When MoO2Cl2 adsorbed on a full inhibitor layer of bis(dimethylamino)dimethylsilane (bound by SiMe2(NMe2)2 + H* → SiC4H12N* + C2H7N; 0.7 per nm²) on SiOCH, modeled as methylated amorphous SiO2 with 2.8 Si-CH3 and 1.4 OH per nm² (surface cell area 1.45 nm²) is calculated with transition-state theory on r2SCAN+rVV10 (remark: not checked against measurements; one patch of a glass that a learned potential made; the slab may have a lower form; with estimated vibrations), the log10 of the first-order rate constant for molecular desorption in s⁻¹ at 250 °C is 13.0.